Calculated properties

Calculations on Fr4Mg2TeSe3 (Cm) with mTASK yield a directional harmonic mean hole mass ⟨1/mh*⟩⁻¹ of 1.682 m₀. With mBJ, we obtain for Pb2HfTiO6 (P4/mmm) (remark: doubtful) an electron effective mass m* of 0.99 m₀. Calculations on Au2SiSe3 (Cc) with HSE06 hybrid DFT yield a computed band gap Eg of 1.7 eV. With r2SCAN meta-GGA, we obtain for V5CoGe2 (P-4m2) a formation energy of -0.3 eV atom⁻¹. With PET-OMat-S (machine-learned potential), we obtain for Hf4Co2NiPd (Pmm2) a mean atomic volume of 17 Å³/atom. With HSE06 hybrid DFT, we obtain for NaK5P2 (P3m1) (remark: doubtful) a directional harmonic mean hole mass ⟨1/mh*⟩⁻¹ of 1.604 m₀. With r2SCAN meta-GGA, we obtain for Ba2Sr2Zn (I4/mmm) (uniaxial [100] strain of +0.75%) a mean atomic volume of 49 Å³/atom. Calculations on ZrSeS4 (P2/m) with r2SCAN+D3(BJ) yield a volumetric mass density of 3.740 g/cc, an average nearest-neighbor distance of 2.515 Å, a unit-cell parameter a of 5.788 Å, a cell parameter along the b axis of 3.618 Å, a lattice parameter c of 6.328 Å and an interaxial angle β in the conventional cell of 90.12 °.